With DD-PBE0 on HSE06 geometries, we obtain for the vacancy-O pair (V_Ga–O_P) in cubic gallium(III) phosphide (charge 0, spin 1, about C3v symmetry, nucleus: Ga with 4 P at 2.36 to 2.37 Å, 4.6 Å from the atom with the most spin, mean of 6 alike) (remark: the isotropic part lacks core polarization) a Fermi contact term for ⁶⁹Ga of -4.37 MHz and a b(⁶⁹Ga) (axial hf term, A∥ = a + 2b) of -0.12 MHz.